Calculated properties

[DFT (r2SCAN)] C at the Σ7 (321)[-111] symmetric tilt grain boundary in bcc Mo, one solute atom per 0.93 nm² (remark: not checked against measurements): free-surface segregation energy from an interstitial site in bulk Mo (negative if bound) (solute at its most stable site on either fracture surface) = -1.60 eV